Calculated properties

Within SevenNet-l3i5 (machine-learned potential), Sr₂RbO₆I (R-3, no. 148) is found to have a bulk modulus of 52 GPa.